DFT results

| formula | case | method | remark | Rice-Wang change in cleavage work per impurity atom (negative when embrittling), impurity at its minimum-energy site on either cleaved surface [eV] | Δ(2γ_int), solute at its most stable site on either fracture surface [J m-2] |
|---|---|---|---|---|---|
| calcium at the Σ5 (310)[001] symmetric tilt grain boundary in bcc molybdenum | 0.78 nm² per solute atom | r²SCAN | only its sign was checked against measurements | -3.50 | -0.71 |